Task: estimate the GGA-PBEsol result for tetragonal Mn2Fe4Al3In3 intermetallic (space group I4/mmm) (remark: doubtful: the cell and its end members may not have kept one structure).
Answer: energy of mixing from MnFe2Al3 and MnFe2In3 in the P4/mmm structure 95.58 meV/atom